* Ge(111), with one H on each top Ge atom, etch step I2(g) → I (on its neighbour I) + I (on the site's own Ge), with the surface's Ge-I parted (the first reaction of I2 near the Ge-Ge back bond of (*Ge)GeI3; once the site has reacted with 2 HI), 1.25 nm² cell: r²SCAN+rVV10 (remark: not checked against measurements) adsorption energy of the unreacted molecule (negative = exothermic) -0.66 eV, energy of reaction, separated reactants to product -0.62 eV
* InN(0001):H, reaction SiH2Cl2(g) + H* → SiH2Cl* + HCl(g) (exchange with a surface group; the molecule's Cl atom bonds to the surface group's H atom, and the rest of the molecule stays on the surface) at a surface In atom, θ_H = 0.75 ML, cell area 1.30 nm²: rev-vdW-DF2//r²SCAN+rVV10 (remark: not checked against measurements) precursor-state adsorption energy before reaction (negative = bound) -0.55 eV